First-principles data

When the neodymium bismuth titanium oxide Nd2Bi2Ti3O12 [Aea2] is calculated with DFT-HSE06, the calculated density is 7.17 g cm⁻³ and the E_compound − E_competing phases is -3 meV per atom.
We ran DFT-r2SCAN on the (1 2 0) facet of iron cobalt boride FeCo2B [Pnma] and found that its surface energy σ is 2.8 J/m².
When L12-ordered CuAu3 is calculated with DFT-r2SCAN, the shear modulus G is 28 GPa and the tensile modulus is 79 GPa.
We ran DFT-r2SCAN on the (0 1 0) facet of β-barium orthotitanate and found that its VBM depth below vacuum is 4.5 eV.
We ran HSEsol on Ag16CdIn15Se16S15At [P1] and found that its calculated density is 5.55 g cm⁻³ and its E_compound − E_competing phases is 17 meV per atom.
When LiBaZnInF6 [F-43m] is calculated with DFT-r2SCAN, the volume per atom is 13 Å3/atom.
When the sodium ruthenium oxide NaRuO3 [Pnma] is calculated with DFT-r2SCAN, the formation energy from the elements is -1.4 eV atom⁻¹.
We ran r2SCAN+rVV10 on the (0 1 0) facet of Sc5AsS4 [Immm] and found that its work function Φ is 2.9 eV.
We ran r2SCAN+rVV10 on hafnium(IV) nitride [C2/m] and found that its shear modulus G is 133 GPa and its tensile modulus is 330 GPa.
We ran r2SCAN, averaged at 300 K, over all directions on LiGaS2 [P3m1] and found that its mean hole effective mass mh* is 1.82 mₑ.
We ran DD-RSH-CAM, as a correction to r2SCAN+rVV10 on the (0 0 1) facet of KAl4O2N3 [P-4m2] and found that its ionization energy (IE) calculated with the DD-RSH-CAM hybrid functional is 2.14 eV and its EA (DD-RSH-CAM) is -4.44 eV.
We ran HSE06+D3 on boron monoselenide [C2/m] and found that its calculated minimum direct energy gap is 2.98 eV, its calculated band gap including spin-orbit coupling is 2.87 eV, its calculated density is 4.73 g cm⁻³ and its E_compound − E_competing phases is -85 meV per atom.